formula; symmetry; method; energy of formation [eV per atom]
KLiAl2S4; I-4; r²SCAN; -1.4